DFT (r2SCAN) run on cubic Cu2HfIn (Fm-3m, no. 225) (remark: not checked against measurements) finished: squared intraband plasma frequency in energy units, ħ²ω_p² = 31.2 eV²
DFT (PBEsol) run on hexagonal Laves phase ScOs2 (remark: not checked against measurements) finished: square of the intraband plasma energy along the a axis = 10.4 eV², ħ²ω_p² (Drude, E ∥ c) = 30.9 eV²
DFT (PBEsol) run on L12 MgAg3 (remark: not checked against measurements) finished: squared intraband plasma frequency in energy units, ħ²ω_p² = 75.0 eV²
r2SCAN with spin–orbit coupling run on ZrSi2 (Cmcm) (remark: not checked against measurements) finished: square of the intraband plasma energy along the a axis = 15.9 eV², ħ²ω_p² (Drude, E ∥ b) = 6.97 eV², ħ²ω_p² (Drude, E ∥ c) = 18.8 eV²
r2SCAN with spin–orbit coupling run on OsAl (Pm-3m) (remark: not checked against measurements) finished: squared intraband plasma frequency in energy units, ħ²ω_p² = 62.8 eV²
DFT (r2SCAN) run on orthorhombic NbPd2 (Immm, no. 71) (remark: not checked against measurements) finished: square of the intraband plasma energy along the a axis = 50.4 eV², ħ²ω_p² (Drude, E ∥ b) = 37.5 eV², ħ²ω_p² (Drude, E ∥ c) = 20.0 eV²
RPBE run on C49 HfSi2 (Cmcm) (remark: not checked against measurements) finished: square of the intraband plasma energy along the a axis = 18.0 eV², ħ²ω_p² (Drude, E ∥ b) = 6.92 eV², ħ²ω_p² (Drude, E ∥ c) = 20.6 eV²
RPBE run on cubic Au3Cd (Pm-3m, no. 221) (remark: not checked against measurements) finished: squared intraband plasma frequency in energy units, ħ²ω_p² = 69.6 eV²
r2SCAN with spin–orbit coupling run on half-Heusler MgPtSb (remark: not checked against measurements) finished: squared intraband plasma frequency in energy units, ħ²ω_p² = 34.5 eV²
r2SCAN with spin–orbit coupling run on D019 MoIr3 (remark: not checked against measurements) finished: square of the intraband plasma energy along the a axis = 25.6 eV², ħ²ω_p² (Drude, E ∥ c) = 28.3 eV²
DFT (PBEsol) run on cubic LiPt7 (Fm-3m, no. 225) (remark: not checked against measurements) finished: squared intraband plasma frequency in energy units, ħ²ω_p² = 49.8 eV²
RPBE run on Mg2Ni3Si Laves phase (remark: not checked against measurements) finished: square of the intraband plasma energy along the a axis = 6.09 eV², ħ²ω_p² (Drude, E ∥ c) = 24.0 eV²
RPBE run on cubic Cd3In (Pm-3m, no. 221) (remark: not checked against measurements; the lattice has imaginary phonons at 295 K in one or more functionals) finished: squared intraband plasma frequency in energy units, ħ²ω_p² = 70.7 eV²
r2SCAN with spin–orbit coupling run on Heusler Rh2CuSn (Fm-3m) (remark: not checked against measurements) finished: squared intraband plasma frequency in energy units, ħ²ω_p² = 25.5 eV²
r2SCAN with spin–orbit coupling run on D019 MoRh3 (P63/mmc, no. 194) (remark: not checked against measurements) finished: square of the intraband plasma energy along the a axis = 22.6 eV², ħ²ω_p² (Drude, E ∥ c) = 24.2 eV²
DFT (PBEsol) run on cubic MgAg2Cd (Fm-3m, no. 225) (remark: not checked against measurements) finished: squared intraband plasma frequency in energy units, ħ²ω_p² = 74.7 eV²